Simulation summary

compound, functional, work of separation [J/m²], shortest distance across [Å], interface dipole [eV]
TiNb3O6 (10-11) [R-3]/AgCl (110) [Fm-3m] junction, r²SCAN+rVV10, 0.816, 2.29, -1.06